Computed values

Crystal	Space group	Method	Result
LaMg2Pd4Zn	R-3m	r²SCAN	unscreened Drude plasma energy 4.52 eV; minimum principal-axis bare plasma energy ħω_p,min 4.47 eV; lowest plasmon energy ħω_pl 11.21 eV; −ε1/ε2 at 633 nm 1.1; solar absorptivity of the opaque material 31 %; T_vis of a 10 nm film 39 %
Sc₂Pt₃Si₂	Pbam	r²SCAN	density of states at the Fermi energy 0.17 per eV per atom